First-principles data

r2SCAN+rVV10 predicts that In2Ga3Se3 [P-3] has a ΔE_f of -0.46 eV/atom.
r2SCAN+rVV10 gives Hg3In2Te5Br2 [Amm2, no. 38] a ΔE_f of -0.41 eV/atom.
r2SCAN+rVV10 predicts that TlI3 [C2/m, no. 12] has a ΔE_f of -0.34 eV/atom.
r2SCAN+rVV10 predicts that CsKAu2S2 [Amm2] has a ΔE_f of -0.85 eV/atom.
r2SCAN meta-GGA gives TlPb(CO3)F [P-6m2, no. 187] a ΔE_f of -1.60 eV/atom.
r2SCAN+rVV10 predicts that AgLuSe2 [P3m1] has a ΔE_f of -1.33 eV/atom.
r2SCAN meta-GGA gives Sr(BrO3)2·H2O [C2/c, no. 15] a ΔE_f of -0.81 eV/atom. In the lab, it shows a formation enthalpy of -1014 kJ/mol for Sr(BrO3)2(H2O) (monoclinic).
r2SCAN+rVV10 gives Cs2Cd2IBr5 [I422, no. 97] a ΔE_f of -1.41 eV/atom.
r2SCAN+rVV10 gives YTeSe [Immm] a ΔE_f of -1.67 eV/atom.
DFT (PBEsol) predicts that KCu2Se2 [I4/mmm, no. 139] has a ΔE_f of -0.53 eV/atom.
r2SCAN meta-GGA gives NaDyPb2 [I4/mmm] a ΔE_f of -0.34 eV/atom.
r2SCAN meta-GGA predicts that KBa2Ge2Cl [Cmmm, no. 65] has a ΔE_f of -1.18 eV/atom.